Simulation summary

With DFT (r2SCAN), we obtain for Li2GeS3 (Cmc21, no. 36) a max. principal κ_L (300 K, BTE, r2SCAN) of 7.83 W/(m·K).
Calculations on MgGaAlS4 (I-4) with r2SCAN+rVV10 yield a max. principal κ_L (300 K, BTE, r2SCAN) of 13.42 W/(m·K).
Calculations on Zn2GeSiP4 (I-4) with DFT (r2SCAN) yield a max. principal κ_L (300 K, BTE, r2SCAN) of 31.36 W/(m·K).
Calculations on Cu2InGaO4 (P-3m1, no. 164) with DFT (r2SCAN) yield a max. principal κ_L (300 K, BTE, r2SCAN) of 21.87 W/(m·K).